First-principles data

ZnI$_{2}$(a) → ZnI(a) + I(a) on the Mo(110) facet was studied in r²SCAN+rVV10//rev-vdW-DF2 (remark: the same calculation in rev-vdW-DF2 missed its lab check), where its transition-state energy relative to the gas-phase reactant equals -3.95 eV.
the reaction CoCp(CO)2* → Co(cyclo[CCHCHCHCH])(CO)2* + H* on Co/Si-terminated CoSi(100) precovered with 20.5 Co per nm² (simulation cell of 1.56 nm² in the surface plane) was studied in r²SCAN+rVV10//rev-vdW-DF2 (remark: the same calculation in rev-vdW-DF2 missed its lab check on clean surfaces' barriers; the energy of spin polarization is rev-vdW-DF2's; the slab's lower magnetic state isn't used), where its transition-state energy relative to the gas-phase reactant equals -3.81 eV.
the reaction Ir(C2H4)2(Cp)* → Ir(C2H4)(Cp)* + C2H4* on Ir(111) precovered with 7.4 O per nm² (simulation cell of 1.61 nm² in the surface plane) was studied in RPBE//rev-vdW-DF2 (remark: the barrier may be far too high, as the path may not begin at the reactant's lowest pose; any barrier to entering the layer is left out; DFT didn't follow the whole path), where its transition-state energy relative to the gas-phase reactant equals 1.79 eV.
Within RPBE//rev-vdW-DF2, the reaction BH2F* → BH2* + F* on Pt(111) (remark: only an estimate, as no saddle converged; a reactant or product has no intact minimum) is found to have a transition-state energy relative to the gas-phase reactant of 0.22 eV.